Simulation summary

Ag2CdI4 [P-42m, No. 111]; rSCAN; calculated minimum vertical band gap: 2.173 eV
Cs2PdBr4 [I4/mmm, No. 139]; DSH; calculated minimum vertical band gap: 5.328 eV
BiSbTe5 [Cm], -2% uniaxial strain along [010]; rVV10; calculated minimum vertical band gap: 0.474 eV
CuSc2AsS2 [I-4m2]; r²SCAN; calculated minimum vertical band gap: 1.289 eV
Mg2SeTe [I-42d, No. 122], pressurized to 1.5 GPa; HLE16; calculated minimum vertical band gap: 3.580 eV
Rb4MgP2 [R-3m, No. 166], with the lattice vectors of Rb4CdP2; HSE06; calculated minimum vertical band gap: 1.208 eV
Rb2PdF3I [Amm2]; LC-ωPBE; calculated minimum vertical band gap: 7.236 eV
CsInI2 [R-3m, No. 166]; M06-SX; calculated minimum vertical band gap: 3.499 eV
K2AuCuS2 [C2/m, No. 12], with the lattice vectors of K2AuCuSe2; HSE06; calculated minimum vertical band gap: 2.414 eV
AgGaC4N4 [P-43m, No. 215]; r²SCAN; calculated minimum vertical band gap: 4.491 eV
YAlO3 [Pmc21, No. 26]; evGW@r2SCAN; calculated minimum vertical band gap: 7.134 eV
Ga2AlNP2 [I-4m2, No. 119], (001) biaxial strain, ε∥ = -3.6%, ε⊥ = 0; PBEsol+D3(BJ); calculated minimum vertical band gap: 0.531 eV